Simulation summary

| Crystal | System | Method | Remark | ΔE relative to the polar Pca2_1 film [meV per formula unit] |
|---|---|---|---|---|
| gadolinium-doped HfO$_{2}$, monoclinic P21/c polymorph, 6.25% cation-site substitution, 1.56% of O sites vacant as compensation | on a (001) polar-phase template at -2% epitaxial strain, in its own energetically favored orientation, one Hf$_{30}$Gd$_{2}$O$_{63}$ quasirandom configuration | HSE06 on r2SCAN+rVV10 geometries | not checked against measurements | -35.4 |
| tetragonal (P42/nmc) ZrO2 with Ga on 6.25% of the cation sites and compensating vacancies on 1.56% of the O sites | clamped to the polar phase's (111) plane at -1% biaxial strain, in its own lowest orientation, one quasi-random Zr30Ga2O63 cell | r2SCAN+rVV10 | this method missed its lab check; the polar phase is strongly distorted | -11.9 |
| tetragonal (P42/nmc) Hf0.5Zr0.5O2 with Ti on 12.5% of the cation sites | clamped to the polar phase's (001) plane at +2% biaxial strain, in its own lowest orientation, one quasi-random Hf14Zr14Ti4O64 cell | HSE06 on r2SCAN+rVV10 geometries | the same calculation in r2SCAN+rVV10 missed its lab check; the tetragonal cell is distorted, and is tetragonal only on average | -4.7 |
| monoclinic Hf$_{0.5}$Zr$_{0.5}$O$_{2}$, space group P21/c, anion-doped with nitrogen (3.12% of anion sites) and containing 1.56% compensating oxygen vacancies | on a (111) polar-phase template at 0% epitaxial strain, in its own energetically favored orientation, one Hf$_{16}$Zr$_{16}$O$_{61}$N$_{2}$ quasirandom configuration | GGA-PBEsol | not checked against measurements; the monoclinic phase is strongly distorted | 31.8 |
| In:ZrO$_{2}$ in the antipolar Pbca phase, 6.25 cation% In, with compensating V_O on 1.56% of O sites | on a (001) polar-phase template at -2% epitaxial strain, in its own energetically favored orientation, one Zr$_{30}$In$_{2}$O$_{63}$ quasirandom configuration | r2SCAN+rVV10 | not checked against measurements | -42.4 |
| calcium-doped HfO$_{2}$, monoclinic P21/c polymorph, 6.25% cation-site substitution, 3.12% of O sites vacant as compensation | on a (001) polar-phase template at -2% epitaxial strain, in its own energetically favored orientation, one Hf$_{30}$Ca$_{2}$O$_{62}$ quasirandom configuration | r²SCAN | not checked against measurements | -25.6 |
| Mg:HfO$_{2}$ in the antipolar Pbca phase, 6.25 cation% Mg, with compensating V_O on 3.12% of O sites | on a (111) polar-phase template at -2% epitaxial strain, in its own energetically favored orientation, one Hf$_{30}$Mg$_{2}$O$_{62}$ quasirandom configuration | GGA-PBEsol | not checked against measurements | -23.6 |
| antipolar orthorhombic (Pbca) HfO2 with La on 6.25% of the cation sites and compensating vacancies on 1.56% of the O sites | clamped to the polar phase's (111) plane at -3% biaxial strain, in its own lowest orientation, one quasi-random Hf30La2O63 cell | r²SCAN | not checked against measurements | 0.2 |
| Be:ZrO$_{2}$ in the antipolar Pbca phase, 3.12 cation% Be, with compensating V_O on 1.56% of O sites | on a (001) polar-phase template at 0% epitaxial strain, in its own energetically favored orientation, one Zr$_{31}$BeO$_{63}$ quasirandom configuration | LDA | not checked against measurements | -13.2 |
| t-Hf$_{0.5}$Zr$_{0.5}$O$_{2}$:Sr (P42/nmc) with 3.12% Sr on the cation sublattice and 1.56% charge-compensating V_O on the O sublattice | on a (111) polar-phase template at +2% epitaxial strain, in its own energetically favored orientation, one Zr$_{16}$Hf$_{15}$SrO$_{63}$ quasirandom configuration | LDA | the same calculation in r2SCAN+rVV10 missed its lab check; the tetragonal cell is distorted, and is tetragonal only on average | 11.4 |
| t-ZrO$_{2}$:Sc (P42/nmc) with 12.5% Sc on the cation sublattice and 3.12% charge-compensating V_O on the O sublattice | on a (001) polar-phase template at 0% epitaxial strain, in its own energetically favored orientation, one Zr$_{28}$Sc$_{4}$O$_{62}$ quasirandom configuration | LDA | the same calculation in r2SCAN+rVV10 missed its lab check | -21.5 |
| monoclinic (P21/c) ZrO2 with Ce on 12.5% of the cation sites | clamped to the polar phase's (111) plane at +2% biaxial strain, in its own lowest orientation, one quasi-random Zr28Ce4O64 cell | HSE06 on r2SCAN+rVV10 geometries | not checked against measurements | 1.6 |
| strontium-doped HfO$_{2}$, monoclinic P21/c polymorph, 6.25% cation-site substitution, 3.12% of O sites vacant as compensation | on a (001) polar-phase template at +2% epitaxial strain, in its own energetically favored orientation, one Hf$_{30}$Sr$_{2}$O$_{62}$ quasirandom configuration | GGA-PBEsol | not checked against measurements | -51.0 |
| non-polar orthorhombic (Pbcn) HfO2 with Ti on 12.5% of the cation sites | clamped to the polar phase's (001) plane at -2% biaxial strain, in its own lowest orientation, one quasi-random Hf28Ti4O64 cell | LDA | not checked against measurements | 45.5 |
| La,Nb-codoped polar orthorhombic HfO$_{2}$ (Pca2₁) with 6.25% La and 6.25% Nb on the cation sites | on a (001) polar-phase template at -2% epitaxial strain, in its own energetically favored orientation, one Hf$_{28}$La$_{2}$Nb$_{2}$O$_{64}$ quasirandom configuration | GGA-PBEsol | not checked against measurements | -21.7 |
| t-Hf$_{0.5}$Zr$_{0.5}$O$_{2}$:Ba (P42/nmc) with 6.25% Ba on the cation sublattice and 3.12% charge-compensating V_O on the O sublattice | on a (111) polar-phase template at -2% epitaxial strain, in its own energetically favored orientation, one Hf$_{15}$Zr$_{15}$Ba$_{2}$O$_{62}$ quasirandom configuration | r²SCAN | the same calculation in r2SCAN+rVV10 missed its lab check; the tetragonal cell is distorted, and is tetragonal only on average | -24.8 |